Computed values

| formula | symmetry | system | method | remark | result |
|---|---|---|---|---|---|
| (110)-oriented RuPdAs surface | F-43m | 10.1 Å thick layer | GAM | doubtful: it includes the strain energy of another functional's geometry | γ_surf 0.95 J m⁻² |
| Ca₂NI | P6₃/mmc | La_{Ca} center, 1/16 substitution | HSE06 | - | theoretical maximum bandgap in the neighbourhood of the Fermi energy 3.010 eV; theoretical electronic gap between occupied and empty levels 0.000 eV |
| (010)-oriented WMo₂Ge₆ surface | Immm | 8.2 Å thick layer | HSE06 | - | theoretical energy gap 0.00 eV |
| FeNiTe | P-3m1 | sheet, 1L nanosheet | rVV10 | doubtful: differences from other cells or methods may come from unequal k-meshes, smearings or other settings | highest spin moment of any atom 2.427 μ_B; magnetocrystalline anisotropy energy (positive for an easy axis) 0.008 meV atom⁻¹; MCA energy per film area (positive: easy axis, negative: easy plane) 0.052 mJ/m² |
| perovskite cadmium metastannate | - | Se_{O} center (3-fold site), doped with 8.33% selenium | HSE06 | - | lattice constant a 5.791 Å; lattice parameter b 7.985 Å; unit cell dimension c 5.672 Å; average bond length at the dopant site (3 nearest neighbors) 2.519 Å; change in average atomic volume 8.406 % |
| NbCr₄Ga | F-43m | Cr_{Ga}⁰ center, periodic cell with 24 atoms | AM05 | - | D(E) averaged from about 0.4 eV below to about 0.4 eV above E_F 0.784 states/eV per atom; DOS spin polarization near E_F 7.11 %; total spin magnetic moment of the cell 1.163 μ_B; highest spin moment of any atom 1.222 μ_B |
| Cu2ZnO3 | Pmmn | (100) surface, 3.9 Å film | HSE06 | - | IP 5.96 eV |
| Ti3Sn | Pm-3m | Ge substituting for Sn, 1 in 8 | BEEF-vdW | - | D(E) averaged from about 0.4 eV below to about 0.4 eV above E_F 1.492 states/eV per atom |
| CaPS₃ | R-3 | sheet, 1L nanosheet | r2SCAN+D4 | - | IP 7.13 eV |
| Ba₂InGa₃Ge₄ | P-4m2 | Cd_{In} center, 1/4 substitution | HSE06 | - | D(E) averaged from about 0.4 eV below to about 0.4 eV above E_F 0.267 states/eV per atom |
| Ca2AuGa | Amm2 | (010) surface, 6.1 Å film | PBEsol | - | D(E) averaged from about 0.2 eV below to about 0.2 eV above E_F 0.796 states/eV per atom |
| RuCo | P3m1 | Ir_{Co} center (site 3 of 5), doped with 20% iridium | HSE06 | doubtful: the cell isn't fully relaxed | D(E) averaged from about 0.4 eV below to about 0.4 eV above E_F 0.509 states/eV per atom; DOS spin polarization near E_F -2.01 %; total spin magnetic moment of the cell 10.84 μ_B; highest spin moment of any atom 2.297 μ_B |